- Na2Pb2TeSe2 (R-3m), start: r²SCAN: GW (G₀W₀@r2SCAN) computed electronic band gap 2.1 eV
- Ga3AsS3 (Pc): DFT-HSE06 computed electronic band gap 2.7 eV
- orthorhombic Zn$_2$TeO$_5$ (#63): DFT-HSE06 computed electronic band gap 3.2 eV
- rhombohedral CdHfO$_3$ (#148): DFT-HSE06 computed electronic band gap 4.6 eV